Calculated properties

At the ωB97M-V/C-PCM//B3LYP-D4 level, Si–Ge bond cleavage in Si(OH)F2-GeH3 (a cluster model of SiGe) by HF2⁻ in aqueous solution (with 3 extra explicit water molecules and 1 M etchant, via an associative route) (remark: this method missed its lab check; ωB97M-V's barriers for Ge and SiGe are far above those from measured etch rates) shows a Gibbs energy barrier at 25 °C (largest rise from the reactants or any minimum reached first) of 46.6 kJ/mol and a log10 of the Eyring rate per bond in s⁻¹ (25 °C, 1 mol/L of etchant) of 4.6.
According to r²SCAN+rVV10, the reaction NH3(g) → NH2* + H* (dissociative adsorption; NH2 goes to the Ga atom and H to the N atom) at two bonded surface atoms (bare Ga and bare N) on clean GaN(10-10) surface under −1.5% in-plane strain (1.28 nm² surface cell) (remark: not checked against measurements) has an adsorption energy before reaction (negative if bound) of -1.71 eV and a reaction energy (from the separated reactants to the product, at the best site found) of -2.17 eV.